DFT results

compound; space group; system; theory; result; lab value
tetragonal Bi2Pd; -; -; r2SCAN+rVV10; "shear modulus 17 GPa; Young's modulus 46 GPa"; -
SrPt5Si; P4/mmm; -; r²SCAN; "density 15.14 g/cm³; cohesive energy 5.55 eV/atom; states at Fermi level 0.487 per eV per atom"; -
orthorhombic Cd2RbCsCl6(110) surface; Pmn2_1, No. 31; -; r2SCAN+rVV10; surface energy 0.38 J/m2; -
monoclinic Gd2O5; C2/m, No. 12; -; HSE06; calculated band gap 2.36 eV; -
rhombohedral Ir10Co8Mn2B(0001) surface; R3m, No. 160; -; r²SCAN; adsorption energy of H2O by r2SCAN -0.51 eV; -
orthorhombic Zn2SiO5; Imm2, No. 44; -; HSE06; calculated least direct gap 4.45 eV; -
trigonal V2SnO6; P-31m, No. 162; -; r²SCAN; "largest atomic moment 0.77 μB; magnetisation 0.25 T; size of the spin polarisation at Fermi level 100 %; lead of parallel spins over the best other order 19 meV per magnetic atom"; -
orthorhombic RuNiAc(213) surface; Imma, No. 74; -; r²SCAN; surface energy 1.05 J/m2; -
orthorhombic strontium plumbate; -; -; HSE06; net moment 0.00 μB/atom; -
Hf2Zn2GeSi; C2/m; (31-2) surface; r²SCAN; work function 4.41 eV; -
trigonal Hf12Zn8N9; P3, No. 143; no spin; r²SCAN; volume 13.6 Å³/atom; -
CsHfReN4; Pna21; (100) surface; r2SCAN+rVV10; ionization energy 4.69 eV; -
tetragonal InMg14LiSe2S14; P4/mmm, No. 123; -; HSE06; energy of formation -1.48 eV/atom; -
tetragonal ZnCa2LiN; P4/mmm, No. 123; -; r²SCAN; energy of formation -0.44 eV/atom; -
YAg4Sc3S8; P3m1; (10-10) surface; r²SCAN; surface energy 0.59 J/m2; -
orthorhombic AlCaLiN2(010) surface; Pmc2_1, No. 26; -; r²SCAN; surface energy 0.83 J/m2; -
monoclinic Hf2Lu3N4; C2/m, No. 12; -; r²SCAN; energy of formation -1.76 eV/atom; -
monoclinic V3AlCd2Ag2O12; Cc, No. 9; -; GGA-PBEsol; bulk modulus 102 GPa; -
hexagonal Zr2Sc5Pb2N6; P6_3/mmc, No. 194; -; r2SCAN+rVV10; "density 7.03 g/cm³; energy above competing phases 55 meV/atom; cohesive energy 6.33 eV/atom"; -
Sc3ON2; Immm; (150) surface; r²SCAN; surface energy 1.73 J/m2; -
tetragonal Pt4Rh2OsNi2Co; P4mm, No. 99; -; r²SCAN; volume 13.6 Å³/atom; -
monoclinic SnNiNa2O4; P2/c, No. 13; neutral missing tin atom (VSn), Sn-rich; r2SCAN+U; defect formation energy 9.06 eV; -
K5Bi4InSe2S8; R-3m; -; a fit to the RPA's screening (on r2SCAN's bands); inverse range of the screening 1.19 Å⁻¹; -
tetragonal Co4FeMn3Sb2(001) surface; I4/mmm, No. 139; -; r²SCAN; surface energy 0.50 J/m2; -
orthorhombic IrHfAgS4; Imma, No. 74; -; r2SCAN+rVV10; net moment 0.00 μB/atom; -
monoclinic PbBaS2; C2/c, No. 15; -; HSE06; "complexity factor of the holes in HSE06 2.7; hole mass in HSE06, in the lightest direction 0.37 mₑ; hole mass in HSE06, in the heaviest direction 5.06 mₑ; least vertical distance from the holes' band to the next, near its edge, in HSE06 0.16 eV; assured complexity factor of the holes in HSE06 2.7; assured density-of-states mass of the holes in HSE06 1.06 mₑ"; -
rhombohedral TaHfC2; R-3m, No. 166; -; HSE06; "density 13.65 g/cm³; energy above competing phases -15 meV/atom"; Ta0.5Hf0.5C (alloy, rock salt, Fm-3m): density 13.6 g/cm³ (X-ray diffraction)
monoclinic Ru2Ag2O7; C2/c, No. 15; -; r²SCAN; energy of formation -0.74 eV/atom; -
monoclinic Al8CoFe2; C2/m, No. 12; -; r²SCAN; net moment 0.00 μB/atom; -
orthorhombic Ca3As2 (calcium arsenide); Fddd, No. 70; no spin; r²SCAN; volume 34.5 Å³/atom; -
YIrZn; Cmcm; -; r²SCAN; "shear modulus 49 GPa; Young's modulus 130 GPa"; -
monoclinic PtNi3Ge4; Pm, No. 6; -; r²SCAN; volume 14.1 Å³/atom; -